* clean Mo(110) surface, reaction MoCl5 → MoCl4* + Cl* at a full inhibitor layer of 1-hexyne (bound by BuCCH → C6H9* + ½ H2; 5.9 per nm²), 1.54 nm² cell, gas at 10 Pa: transition-state theory on optB88-vdW//r2SCAN+rVV10 (remark: not checked against measurements; a structure isn't fully relaxed; from a constrained structure, not a true saddle; the top may be a constrained point on the way into the layer; with estimated vibrations) log10 of the reactive sticking coefficient at 400 °C -26.1
* clean Ru(0001) surface, reaction Ru(dmbd)(CO)3 → Ru(dmbd)(CO)2* + CO* (Ru(dmbd)(CO)3 = tricarbonyl(2,3-dimethylbutadiene)ruthenium) at a full inhibitor layer of aniline (bound by aniline → C6H6N* + ½ H2; 1.9 per nm²), less one molecule per cell,, 1.57 nm² cell, gas at 10 Pa: transition-state theory on optB88-vdW//r2SCAN+rVV10 (remark: not checked against measurements; an upper limit; with estimated vibrations) log10 of the reactive sticking coefficient at 250 °C 0.0